When the Ta₃S₂(010) [Aem2]/LiBr(110) [Fm-3m] interface, coincidence cell 2 is calculated with r2SCAN+rVV10, the shortest distance across the interface is 2.68 Å and the interfacial dipole shift is -0.0375 eV.
We ran r2SCAN+rVV10 on P63/mmc WSe2(0001) on R-3m B(10-11) and found that its shortest distance across the interface is 2.20 Å and its interfacial dipole shift is -0.372 eV.
When R-3c TeO3(01-12) on R-3c Al2O3(01-12) is calculated with r2SCAN+rVV10 with HSE06 band edges, the valence band offset of TeO₃ with respect to Al₂O₃ is -0.0728 eV and the conduction band offset of TeO₃ with respect to Al₂O₃ is -5.12 eV.
We ran r2SCAN+rVV10 on Sc5Ni2Bi (space group P4/mmm) and found that its average volume per atom is 20 A^3/atom.
When the MoSe₂(0001) [P6₃/mmc]/Al₅C₃N(0001) [P6₃/mmc] interface is calculated with r2SCAN+rVV10, the ideal work of separation (W_sep) is 0.582 J/m^2, the shortest distance across the interface is 2.83 Å and the interfacial dipole shift is 0.116 eV.
When the (31-2) surface plane of monoclinic AgTi₂NbTe₆ (space group C2/m) is calculated with r²SCAN, the γ_surf is 0.2 J/m^2.
We ran r2SCAN+rVV10 on the Zr(0001) [P6₃/mmc]/Ca₂SnO₄(010) [Pbam] interface and found that its shortest distance across the interface is 2.09 Å and its interfacial dipole shift is 0.731 eV.
When the IrO₂(110) [P4₂/mnm]/NiAl(110) [Pm-3m] interface is calculated with r2SCAN+rVV10, the ideal work of separation (W_sep) is 2.90 J/m^2, the shortest distance across the interface is 1.73 Å and the contact potential difference Φ(IrO₂) − Φ(NiAl) is 1.15 eV.
When the ZnS(100) [F-43m]/ZnO(11-20) [P6₃mc] interface is calculated with r2SCAN+rVV10, the ideal work of separation (W_sep) is 1.41 J/m^2, the shortest distance across the interface is 1.92 Å and the interfacial dipole shift is -0.416 eV.
We ran r²SCAN on HfWB3 (space group Cmcm) and found that its magnetic moment is 0.0 μ_B/atom.
When WS₂(0001) [P6₃/mmc] on K₂Pt(111) [Fm-3m] is calculated with r2SCAN+rVV10 with HSE06 band edges, the valence band offset of WS₂ with respect to K₂Pt is -0.737 eV and the conduction band offset of WS₂ with respect to K₂Pt is -1.06 eV.
We ran r2SCAN+rVV10 on the V₅Si₃(101) [I4/mcm]/4H SiC(10-10) interface and found that its shortest distance across the interface is 2.05 Å and its interfacial dipole shift is -1.01 eV.
We ran r2SCAN+rVV10 with HSE06 band edges on P3221 SiO2(01-11) on P2/c MgWO4(010) and found that its valence band offset of SiO₂ with respect to MgWO₄ is -0.726 eV and its conduction band offset of SiO₂ with respect to MgWO₄ is 2.32 eV.
When V₅Si₃(101) [I4/mcm] on AlN(10-10) [P6₃mc] is calculated with r2SCAN+rVV10 with HSE06 band edges (remark: this method failed a lab check: a barrier's change between two metals on one substrate), the n-SBH is 2.66 eV and the p-SBH is 2.98 eV.
When the Pt(100) [Fm-3m]/BeTe(100) [F-43m] interface, coincidence cell 2 is calculated with r2SCAN+rVV10 (remark: this method failed a lab check: work of separation), the ideal work of separation (W_sep) is 3.25 J/m^2.
We ran r2SCAN+rVV10 on the BaSe(100) [Fm-3m]/LaBr₃(11-20) [P6₃/m] interface and found that its ideal work of separation (W_sep) is 0.191 J/m^2, its shortest distance across the interface is 3.48 Å and its interfacial dipole shift is -0.0470 eV.
We ran r2SCAN+rVV10 on the TaTe₂(20-1) [C2/m]/LiBr(100) [Fm-3m] interface (remark: this method failed a lab check: work of separation) and found that its ideal work of separation (W_sep) is 0.221 J/m^2.
When cubic ZrNb₃Re₄ (space group Im-3m) is calculated with r²SCAN, the magnetic moment is 0.0 μ_B/atom.
We ran HSE on BiMg2InO6 (space group R3) (remark: or more) and found that its HSE06 minimum direct CB1–CB2 splitting near the CBM is 3 eV.
When hexagonal ScHTe (space group P6₃/mmc) is calculated with r²SCAN, the average volume per atom is 17 A^3/atom.
When 1L-ZrS₃/1L-antimonene is calculated with r2SCAN+rVV10, the adhesion energy is 14.2 meV Å⁻², the d_interlayer is 3.57 Å and the dipole-induced potential step at the interface is 0.0732 eV.
We ran r2SCAN+rVV10 on the Ti₈C₅(0001) [R-3m]/MgO₂H₂(0001) [P-3m1] interface and found that its shortest distance across the interface is 1.82 Å and its interfacial dipole shift is 4.49 eV.
When Ir(100) [Fm-3m] on LaCuOS(102) [P4/nmm] is calculated with r2SCAN+rVV10 with HSE06 band edges (remark: this method failed a lab check: a barrier's change between two metals on one substrate), the n-SBH is 1.81 eV and the p-SBH is 1.05 eV.
We ran r2SCAN+rVV10 on Pnma NdScO3(101) on Pnma CsPbBr3(010) and found that its ideal work of separation (W_sep) is 1.12 J/m^2, its shortest distance across the interface is 2.17 Å and its interfacial dipole shift is -2.03 eV.
We ran r2SCAN+rVV10 on the LaB₆(111) [Pm-3m]/Ti₃Al(0001) [P6₃/mmc] interface and found that its ideal work of separation (W_sep) is 3.97 J/m^2, its shortest distance across the interface is 2.33 Å and its contact potential difference Φ(LaB₆) − Φ(Ti₃Al) is -0.372 eV.
When 1L-In2Se3-oct/1L-GeS is calculated with r2SCAN+rVV10 with HSE06 band edges (remark: unreliable, as it has next to no gap; this method failed a lab check: barrier for holes), the valence band offset of GeS with respect to In₂Se₃-oct is 1.14 eV.
When the BeO(11-20) [P6₃mc]/CaCN₂(11-20) [R-3m] interface is calculated with r2SCAN+rVV10, the ideal work of separation (W_sep) is 0.770 J/m^2, the shortest distance across the interface is 1.81 Å and the interfacial dipole shift is 0.777 eV.
When a Si₁₋ₓGeₓ (x = 0.9375)/Si₁₋ₓGeₓ (x = 0.5625) heterostructure on Si₀.₃₇₅Ge₀.₆₂₅(001) is calculated with HSE06 + SOC, the conduction band offset of Si₀.₄₃₇₅Ge₀.₅₆₂₅ with respect to Si₀.₀₆₂₅Ge₀.₉₃₇₅ is -0.212 eV, the valence band offset of Si₀.₀₆₂₅Ge₀.₉₃₇₅ with respect to Si₀.₄₃₇₅Ge₀.₅₆₂₅ is 0.371 eV, the theoretical energy gap of Si₀.₀₆₂₅Ge₀.₉₃₇₅ is 0.769 eV and the theoretical energy gap of Si₀.₄₃₇₅Ge₀.₅₆₂₅ is 0.929 eV.
We ran r2SCAN+rVV10 on I41/amd ZrSiO4(110) on Pbam Ca2SnO4(010), fit 2 and found that its ideal work of separation (W_sep) is 0.875 J/m^2, its shortest distance across the interface is 2.01 Å and its interfacial dipole shift is 2.00 eV.
We ran r2SCAN+rVV10 with HSE06 band edges on TaN(10-11) [P-62m] on AlGaN₂(100) [Pmc2₁] [wurtzite (11-20)] (remark: this method failed a lab check: a barrier's change between two metals on one substrate) and found that its n-SBH is 1.54 eV and its p-SBH is 2.85 eV.
When 1L-WSTe/1L-MoₓW₁₋ₓTe₂ (x = 0.5) is calculated with r2SCAN+rVV10 with HSE06 band edges, the conduction band offset of WSTe with respect to Mo₀.₅W₀.₅Te₂ is 0.623 eV.
When amorphous Si0.5Y0.5O1.27N0.32 on 4H-SiC is calculated with r2SCAN with hybrid band edges (remark: a learned potential made the glass), the valence-band offset ΔEv (hole barrier) is 1.15 eV.